aluminum-doped wurtzite ZnO (8.33% of the cation sites) with 4.17% compensating cation vacancies, σ = 0, single SQS configuration, Zn₄₂Al₄O₄₈ | r2SCAN+rVV10 | average AIM (Bader) charge of O -1.34 e
Cl-covered Au(100) at a coverage of 3.0 Cl atoms/nm², starting from the clean surface, reaction HCl(g) → Cl(surface) + 1/2 H2(g), cell area 1.34 nm² | r2SCAN+rVV10 (remark: this method missed its lab check) | mean energy of reaction for building up this coverage from zero -0.64 eV
Si(100)-(2×1), with one H on each dimer atom, reaction Si-H* + InCp → Si-In* + CpH (ligand exchange on a hydrogen-ended surface), 1.18 nm² cell | transition-state theory on HSE06-D3(BJ)//r2SCAN+rVV10 (remark: not checked against measurements) | log10 of the pseudo-first-order rate constant (s⁻¹) for reaction of a free site with the gas at 1 Torr and 100 °C -6.3 | log10 of the pseudo-first-order rate constant (s⁻¹) for reaction of a free site with the gas at 1 Torr and 200 °C -4.5 | log10 of the pseudo-first-order rate constant (s⁻¹) for reaction of a free site with the gas at 1 Torr and 300 °C -3.3 | log10 of the pseudo-first-order rate constant (s⁻¹) for reaction of a free site with the gas at 1 Torr and 400 °C -2.4 | lg(k/s⁻¹) for passage over the barrier from the adsorbed state at 100 °C -0.6 | lg(k/s⁻¹) for passage over the barrier from the adsorbed state at 200 °C 2.2
In-Zn-O in the amorphous phase (In:Zn at. ratio 1:2), H atom (neighbours Zn at 1.71 Å (which has 3 O), In at 2.04 Å (4 O), In at 2.13 Å (5 O); nearest O at 2.66 and 2.67 Å) at an O vacancy holding one H (charge -1; as H on metal; the missing O was bonded to 3 In and 2 Zn; nearest metals In at 1.8 Å, Zn at 2.1 Å, In at 2.3 Å, In at 2.8 Å and Zn at 2.9 Å) | LAK on r2SCAN geometries (remark: such values missed their lab check, which had only other elements; a learned potential made the glass; it may ionize in a larger cell; metals trap two of the electrons, and in HSE06 such forms are almost never as stable as charge +1; the sign means little, as η is near 1) | ²H quadrupole coupling constant C_Q 0.043 MHz | electric field gradient asymmetry parameter 0.93
W5Si3 in I4/mcm, W5Si3-type structure, in tension along [001], other stresses relaxed | r2SCAN (remark: not checked against measurements; approximate; only a few wavevectors were tested) | elastic-instability-limited theoretical strength (true stress) 15.5 GPa | relative elongation ΔL/L0 at the first loss of stability 5.9 %
Cu in Fm-3m, ordered alloy with Li on 1 of 16 Cu sites, neutral Cu15Li cell of symmetry Im-3m, in tension along [110], other stresses relaxed | PBEsol | true stress at 1% tensile strain 1.37 GPa | true stress at 2.5% tensile strain 3.02 GPa | true stress at 5% tensile strain 4.77 GPa | true stress at 6.2% tensile strain 5.16 GPa | true stress at 7.5% tensile strain 5.27 GPa | true stress at 8.8% tensile strain 5.10 GPa
In-Ga-O in the amorphous phase (In:Ga at. ratio 2:1), Ga atom (bonded to 4 O; 3.91 Å from the defect) at an O vacancy holding two H (charge +2; as one H on metal and a hydroxyl; the missing O was bonded to 1 In and 2 Ga; nearest metals Ga at 1.8 Å, Ga at 2.0 Å, In at 2.6 Å, In at 3.3 Å and In at 3.3 Å) | r2SCAN (remark: such values missed their lab check; a learned potential made the glass; includes a lasting rearrangement of the glass) | ⁷¹Ga quadrupole coupling C_Q (eQV_zz/h) 21.3 MHz | electric field gradient asymmetry parameter 0.48
(101) surface of α-cristobalite SiO₂ with a single-silanol density of 4.9 nm⁻², O atom (in C4H13N2O3Si; bonded to 2 O) of the adsorbed product of the step O-SiH(NMe2)2* + O3 → O-Si(NMe2)2(OOOH)* (earlier: SiH(NMe2)3 binds at O-H and loses NMe2 as HNMe2), adsorbate coverage of 0.61 per nm² | HSE06 ΔSCF on r2SCAN+rVV10 geometries (remark: its lab check passed, but had no case like this; the product may have lower forms; less sure, as electrons probably drifted into a level that the hole pulls down) | O 1s binding energy (referenced to the vacuum level of the adsorbate-free surface, calibrated to one measured line) 540.95 eV | O 1s CLS relative to the substrate component 3.00 eV
hexagonal germania, nickel interstitial | DD-RSH-CAM (remark: a lower state may be missing; less sure for a partly filled d or f shell; a charge may not be stable; the carriers may be the host's own; the host's gap may be too wide; this method missed its lab check) | (3+/4+) thermodynamic transition level above the valence band edge 0.23 eV | (3+/4+) thermodynamic transition level below the conduction band edge 8.15 eV
In-Zn-O in the amorphous phase (In:Zn at. ratio 1:5), Zn atom (bonded to 5 O at 2.01 to 2.18 Å), melt-quench model no. 4, without defects | LAK on r2SCAN geometries (remark: such values missed their lab check; a learned potential made the glass) | zinc-67 quadrupolar coupling C_Q 15.5 MHz
cubic scandia, hydrogen interstitial, M_tot = 1 μ_B at q = 0, M_tot = 0 μ_B at q = -1 | HISS (remark: one charge is never the lowest (negative U); such values missed their lab check) | vertical emission energy for radiative electron capture at charge state 0 2.07 eV | vertical photoionisation energy for electron release from charge state -1 5.56 eV | classical (Franck-Condon) emission energy for radiative hole capture at charge -1 1.09 eV | vertical photoionization energy for hole emission from charge state 0 4.58 eV
polar o-ZrO₂ co-doped on the cation sublattice with Y (6.25%) and W (3.12%), zero stress, single Zr₂₉Y₂WO₆₄ SQS, homogeneous polarization switching via Pbcm, O ions crossing the cation planes | r2SCAN+rVV10 (remark: this method missed its lab check; real films switch at far lower fields) | intrinsic coercive field from the maximum slope of the switching path, forward 14.0 MV/cm | Ec,int from the path's maximum slope, backward direction 14.0 MV/cm